| compound | case | theory | remark | reaction energy with the separated products as the final state [eV] | E_des(product) [eV] |
|---|---|---|---|---|---|
| W(110) bearing 3.5 terrace F per nm² | etch step *WOF + *F → WOF2(g) (the W is an adatom, and takes F from the terrace), simulation cell with a 1.13 nm² cross-section parallel to the surface | RPBE//r2SCAN+rVV10 | not checked against measurements; a structure isn't fully relaxed; its electronic state is in doubt; the open-shell product is less sure | 3.97 | 3.55 |